DFT results

Crystal  Case  Theory  Remark  Activation energy Ea referenced to the adsorbed state [eV]
TiN(111) with F adsorbed at full coverage in the would-be N positions of the next layer  reaction F* + MoO2Cl2 → MoO2FCl2* (bound by one of its O in the place of that F), 0.93 nm² cell  rev-vdW-DF2//r²SCAN+rVV10  r2SCAN+rVV10 missed its lab check on barriers; a higher saddle may lie on the way; includes a rearrangement of the surface; the saddle may be that of another motion  0.01